DFT results

Al2Se3 (space group Cc), Te substituting for Se (site 1 of 3), 1 in 18 by PET-OMat-S+D3(BJ) (machine-learned potential) → substitutional energy 0.9 eV
TbLaCo4 (space group F-43m), Sr substituting for Tb, 1 in 4 by GGA-PBEsol → substitutional energy 1.8 eV
ordered SnS1.5Se0.5 (space group Ima2, orthorhombic), As-for-Se substitution, 1 of 4 replaced by PET-OMat-S (machine-learned potential) → substitutional energy 1.4 eV
CoNiSi4 (space group R-3m, rhombohedral), Sn-for-Si substitution (10-fold site), 1 of 16 replaced by DFT-LDA (remark: doubtful: it includes the strain energy of another functional's geometry) → substitutional energy 1.9 eV
CGe3Si3Sn (space group Pmm2, orthorhombic), Ga-for-Sn substitution, 1 of 4 replaced by PET-MAD-S 1.6 (machine-learned potential) → substitutional energy -0.8 eV
ordered Hf0.5Ti0.5N (space group Pmmn, orthorhombic), W-for-Ti substitution, 1 of 8 replaced by PET-OMat-S (machine-learned potential) → substitutional energy 3.4 eV
AuLa (space group Cmcm, orthorhombic), Li-for-Au substitution, doped at 1 in 12, biaxially strained by -0.5% in the (001) plane by PET-MAD-S 1.6 (machine-learned potential) → substitutional energy 1.7 eV
HgPt3 (space group Pm-3m, cubic), Ga-for-Hg substitution, 1 of 8 replaced by r²SCAN → substitutional energy -1.8 eV
2H-molybdenum(IV) selenide (space group P6_3/mmc, hexagonal), Sb-for-Mo substitution, doped at 1 in 8, biaxially strained by +3% in the (0001) plane by PET-OMat-S+D3(BJ) (machine-learned potential) → substitutional energy 4.0 eV
C15 Co2Ta, Zr-for-Ta substitution, 1 of 8 replaced by GGA-PBE → substitutional energy -0.2 eV
As2In3N (space group P3m1, trigonal), S-for-N substitution, 1 of 4 replaced by revTPSS (remark: doubtful: it includes the strain energy of another functional's geometry) → substitutional energy -2.7 eV
zinc telluride (ZnTe), As-for-Te substitution, 1 of 16 replaced by DFT-LDA (remark: doubtful: it includes the strain energy of another functional's geometry) → substitutional energy 1.1 eV
tetragonal lanthanum carbide (space group I4/mmm, tetragonal), Ba-for-La substitution, 1 of 8 replaced by GGA-PBEsol → substitutional energy 1.5 eV
In4Se3S (space group P3m1), Cd substituting for In (site 1 of 4), 1 in 16 by MACE-MPA-0 (machine-learned potential) (remark: doubtful: it includes the strain energy of another functional's geometry) → substitutional energy 0.6 eV
omeiite (As2Os), Sb-for-As substitution, 1 of 16 replaced by GGA-PBEsol → substitutional energy 0.6 eV
ordered Sn0.5Ge0.5 (space group P6_3mc, hexagonal), P-for-Ge substitution, 1 of 18 replaced by GGA-PBEsol (remark: doubtful) → substitutional energy 0.3 eV